Simulation summary

Within rev-vdW-DF2, an adlayer of atomic N on Al/Cu-terminated η2-CuAl(001) (axes b < c < a) (1.23 nm² of surface per periodic cell) (remark: the surface itself rearranges; at best metastable in rev-vdW-DF2) is found to have a work function of the adsorbate-covered surface at 11.4 per nm² of 4.27 eV, an average net Bader charge on each adsorbate at 11.4 nm^-2 of -1.93 e, a work function of the adsorbate-covered surface at 12.2 per nm² of 4.52 eV and an average net Bader charge on each adsorbate at 12.2 nm^-2 of -1.88 e.